DFT results

compound & space group & system & functional & remark & highest zone-center phonon [cm-1] \\
\hline
CsKAg2ZrS4 & P2 & +1.2% biaxial strain in the (010) plane & GGA-PBEsol & without LO-TO splitting & 371 \\
tetragonal FeIr$_{2}$Al$_{3}$ & P4/mmm, no. 123 & - & MACE-MPA-0 (machine-learned potential) & without LO-TO splitting & 365 \\